Simulation summary

According to PET-OMat-S (machine-learned potential), HIrS₂ (P3m1) has a V/N of 16.8 Å³ per atom.